Calculated properties

We ran HLE16 on AlPGeS (P3m1) and found that its mean electronic relative permittivity is 6.080, its long-wavelength refractive index (mean over directions) is 2.466 and its birefringence (extraordinary less ordinary index) is -0.629. When TiW₂O₈ (P-3m1) is calculated with N12, the mean electronic relative permittivity is 4.403, the long-wavelength refractive index (mean over directions) is 2.098 and the birefringence (extraordinary less ordinary index) is -0.195. When Na₂InH₅ (P4/mmm) is calculated with DFT (PBEsol) (remark: doubtful), the mean electronic relative permittivity is 3.873 and the long-wavelength refractive index (mean over directions) is 1.968. We ran AK13 on BaSrCa₂As₂O (I4mm) and found that its mean electronic relative permittivity is 6.286 and its long-wavelength refractive index (mean over directions) is 2.507. We ran GAM on MgCd₂ZnSe₄ (P-42m) (remark: doubtful) and found that its mean electronic relative permittivity is 6.514 and its long-wavelength refractive index (mean over directions) is 2.552. Measurements on BaTiO3 (Amm2) find a refractive index of 2.395 (orthorhombic, at 589 nm, least principal value). Measurements on BaTiO3 (P4mm) find an electronic permittivity of 5.8 (from n squared). We ran AK13 on orthorhombic BaTiO₃ and found that its mean electronic relative permittivity is 5.280 and its long-wavelength refractive index (mean over directions) is 2.298. We ran DFT (PBEsol) on Li₆UO₆ (R-3m) (+3% uniaxial strain along [1-100]) and found that its mean electronic relative permittivity is 3.208 and its long-wavelength refractive index (mean over directions) is 1.791. In experiments on Li3N (P6/mmm), the refractive index is 2.12 (at 589 nm, only one index listed). We ran AM05 on Li3N (P6/mmm) (remark: doubtful) and found that its mean electronic relative permittivity is 5.940 and its long-wavelength refractive index (mean over directions) is 2.437. When Al₄PAs₃ (Amm2) is calculated with DFT (PBEsol) (remark: doubtful), the mean electronic relative permittivity is 9.220 and the long-wavelength refractive index (mean over directions) is 3.037.